DFT results

Crystal, Space group, System, Theory, Remark, Lowest ω_opt(Γ) (< 0 if imaginary) [cm^-1]
orthorhombic Al5Mo3, Cmmm, -, GAM, -, 160.0
tetragonal Br5FPtTl2, I4mm, -, SevenNet-0 (machine-learned potential), -, -25.32
L12 FePt3, Pm-3m, +0.8% biaxial strain in the (001) plane, PET-OMat-S (machine-learned potential), not the ground state, 100.0
monoclinic AlIn2Sb3, Cm, -, DFT (PBEsol), -, 37.66